DFT results

Calculations on a nanosheet of GeSeTe (C2/m) (2-layer stack) with vdW-DF3-opt2 yield an average DOS within approximately ±0.2 eV of the Fermi level of 0.450 states/eV per atom.

With HISS, we obtain for the (110) surface of Pd2Au8Ag (C2/m) (7.8 Å film) (remark: doubtful: it includes the strain energy of another functional's geometry) a surface energy σ of 1.21 J/m².